DFT results

With r²SCAN+D3(BJ), we obtain for an atomically thin sheet of TaMoS$_{4}$ (space group Pmma) (3L) a mean density of states in a window of roughly ±0.2 eV centred on E$_{F}$ of 0.412 states/eV per atom.
With HISS, we obtain for the (10$\bar{1}$0) face of Nb$_{4}$V$_{2}$C$_{3}$ (space group P31m) (9.1 Å slab) a mean density of states in a window of roughly ±0.2 eV centred on E$_{F}$ of 0.354 states/eV per atom.
Calculations on the (1 0 0) face of LaPd$_{2}$SbP (space group P4/nmm) (6.7 Å slab) with DFT (LDA) (remark: doubtful) yield a mean density of states in a window of roughly ±0.2 eV centred on E$_{F}$ of 0.468 states/eV per atom.
With hybrid DFT (HSE06), we obtain for the (001) surface of WCr (space group Imma) (4.3 Å film) a mean density of states in a window of roughly ±0.2 eV centred on E$_{F}$ of 0.877 states/eV per atom.
With DFT (r2SCAN), we obtain for the (1 0 0) face of SrNiSiN (space group P4/nmm) (5.6 Å slab) a mean density of states in a window of roughly ±0.2 eV centred on E$_{F}$ of 0.388 states/eV per atom.
Calculations on the (10$\bar{1}$1) face of Ta$_{3}$Nb$_{4}$Co$_{6}$ (space group R$\bar{3}$m) (12.6 Å slab) with DFT (r2SCAN) yield a mean density of states in a window of roughly ±0.2 eV centred on E$_{F}$ of 1.158 states/eV per atom.
Calculations on the (100) surface of Ni3Fe (space group P4/nmm) (7.3 Å film) with DFT-PBEsol yield a mean density of states in a window of roughly ±0.2 eV centred on E$_{F}$ of 1.389 states/eV per atom, a spin polarization near the Fermi level of -72.89 % and a largest single-site spin moment (m$_{max}$) of 2.847 Bohr magnetons.
Calculations on the (11$\bar{2}$0) face of BaRh$_{2}$Sb (space group R$\bar{3}$m) (4.5 Å slab) with DFT (r2SCAN) yield a mean density of states in a window of roughly ±0.2 eV centred on E$_{F}$ of 0.873 states/eV per atom.
With DFT (r2SCAN), we obtain for the (1 1 0) face of La$_{2}$RhSn$_{4}$ (space group Amm2) (8.1 Å slab) a mean density of states in a window of roughly ±0.2 eV centred on E$_{F}$ of 0.635 states/eV per atom.
Calculations on the (0001) face of MnAu$_{3}$ (space group P6$_{3}$/mmc) (11.7 Å slab) with DFT (r2SCAN) (remark: not the ground state) yield a mean density of states in a window of roughly ±0.2 eV centred on E$_{F}$ of 0.323 states/eV per atom and a largest single-site spin moment (m$_{max}$) of 4.534 Bohr magnetons.
Calculations on the (11$\bar{2}$0) face of LaNiCuGa (space group R3m) (4.2 Å slab) with MS-B86bl yield a mean density of states in a window of roughly ±0.2 eV centred on E$_{F}$ of 0.996 states/eV per atom.
Calculations on the (1 0 1) face of VMo$_{4}$GeSi$_{2}$ (space group I4/mcm) (8.6 Å slab) with DFT-PBEsol yield a mean density of states in a window of roughly ±0.2 eV centred on E$_{F}$ of 0.785 states/eV per atom.
Calculations on the (1 1 0) face of PdAl$_{4}$Si (space group I4$_{1}$/amd) (10.5 Å slab) with DFT (LDA) (remark: doubtful) yield a mean density of states in a window of roughly ±0.2 eV centred on E$_{F}$ of 0.368 states/eV per atom.
Calculations on a thin (11$\bar{2}$0)-oriented layer of LaYCu$_{2}$Si$_{2}$ (ca. 8 Å thick, in the ordered crystal's own setting, outermost Cu sites occupied by Au) with hybrid DFT (HSE06) yield a mean density of states in a window of roughly ±0.2 eV centred on E$_{F}$ of 0.294 states/eV per atom.
Calculations on ScAgGa (space group Immm) with hybrid DFT (HSE06) yield a mean density of states in a window of roughly ±0.2 eV centred on E$_{F}$ of 0.429 states/eV per atom.
Calculations on the (1 0 0) face of Mg$_{2}$Ga$_{2}$Al$_{3}$ (space group C2/m) (9.5 Å slab) with vdW-DF-cx yield a mean density of states in a window of roughly ±0.2 eV centred on E$_{F}$ of 0.271 states/eV per atom.
With MS0, we obtain for Ta$_{5}$Mo$_{4}$ (space group I4/mmm) a mean density of states in a window of roughly ±0.2 eV centred on E$_{F}$ of 0.677 states/eV per atom.
Calculations on ZrPd$_{5}$In$_{4}$ (space group P4/mmm) with r²SCAN+SOC yield a mean density of states in a window of roughly ±0.2 eV centred on E$_{F}$ of 0.372 states/eV per atom.
Calculations on the (1 1 0) face of Ir$_{4}$Ni$_{5}$ (space group I4/mmm) (22.0 Å slab) with vdW-DF2 yield a mean density of states in a window of roughly ±0.2 eV centred on E$_{F}$ of 1.604 states/eV per atom.
With HSE12s, we obtain for TiNi$_{2}$Cu (space group Pmmn) a mean density of states in a window of roughly ±0.2 eV centred on E$_{F}$ of 0.380 states/eV per atom.
Calculations on the (10$\bar{1}$0) face of La$_{3}$RhPt$_{2}$In$_{3}$ (space group P$\bar{6}$2m) (6.6 Å slab) with r²SCAN+SOC yield a mean density of states in a window of roughly ±0.2 eV centred on E$_{F}$ of 0.641 states/eV per atom.
With HSE12, we obtain for Rh$_{3}$In (space group Pmmn) a mean density of states in a window of roughly ±0.2 eV centred on E$_{F}$ of 0.489 states/eV per atom.
Calculations on the (10$\bar{1}$0) face of ScCuIn (space group P$\bar{6}$2m) (19.0 Å slab) with hybrid DFT (HSE06) (remark: doubtful) yield a mean density of states in a window of roughly ±0.2 eV centred on E$_{F}$ of 0.341 states/eV per atom.
Calculations on MgTiCuIn (space group P4mm) with hybrid DFT (HSE06) yield a mean density of states in a window of roughly ±0.2 eV centred on E$_{F}$ of 0.506 states/eV per atom and a mean Fermi velocity ⟨v$_{F}$⟩ of 3.836 10⁵ m/s.